{"compound": "Ta3NbRu12", "space_group": "#229", "method": "WC", "remark": "doubtful: it includes the strain energy of another functional's geometry", "energy of mixing from NbRu3 and TaRu3 in the Pm-3m structure [meV/atom]": -0.321}
{"compound": "TaNbRu6", "space_group": "#123", "method": "LDA", "remark": "doubtful: it includes the strain energy of another functional's geometry", "energy of mixing from NbRu3 and TaRu3 in the Pm-3m structure [meV/atom]": -0.611}